We ran PBEsol ΔSCF on r2SCAN+rVV10 geometries on a surface In atom (bonded to 4 O; 4.3 Å below the adsorbate-free surface's top heavy atom) beside the adsorbed product of the step O-H* + O-AlMe(OiPr)* → (O)2Al(OiPr)* + CH4 (earlier: AlMe2(OiPr) monomer binds at O-H and loses Me as CH4) on amorphous InGaZnO4 surface with OH at an areal density of 6.9 nm⁻² (surface coverage 0.86 nm⁻²) (remark: its lab check passed, but had no case like this; one small patch, and a learned potential made the glass; the surface is metastable, as it has a lower form; its calibration, in a metal, may not carry over; the product may have lower forms) and found that its In 3d5/2 binding energy (referenced to the vacuum level of the adsorbate-free surface, calibrated to one measured line) is 448.76 eV.